Hf₂Zn₃Ga (Pmm2, #25), V_{Hf} (q = 0) defect (next to 2 Ga, 2 Hf and 10 Zn), 36-atom cell, from the pure elements / HSE (remark: doubtful: it includes the strain energy of another functional's geometry) / formation energy: 2.63 eV